First-principles data

Compound; Space group; System; Theory; Remark; Result
ruthenium; Fm-3m; Co solute atom at an Ru lattice site, coherent TB on (111),; PBEsol on r²SCAN geometries; "not checked against measurements; this method finds another magnetic state"; "segregation energy at the site closest to the fault plane (negative = bound) -0.004 eV; ΔE_seg (most favorable site near the fault, negative = segregation favored) -0.025 eV"
iridium; Fm-3m; Mo solute atom at an Ir lattice site, coherent TB on (111),; RPBE on r²SCAN geometries; "not checked against measurements; the reference site may not be converged"; "segregation energy at the site closest to the fault plane (negative = bound) -0.106 eV; ΔE_seg (most favorable site near the fault, negative = segregation favored) -0.111 eV"
Cu; Fm-3m; In on Cu's site at the top of the slip by 1/2[1-10] on (110); RPBE on r²SCAN geometries; not checked against measurements; "segregation energy at the site closest to the fault plane (negative = bound) -0.133 eV; ΔE_seg (most favorable site near the fault, negative = segregation favored) -0.133 eV"
molybdenum; Im-3m; Ga replacing Mo at the peak of the γ-surface path for a 1/2[11-1] displacement on (112); RPBE on r²SCAN geometries; not checked against measurements; segregation energy at the site closest to the fault plane (negative = bound) -0.614 eV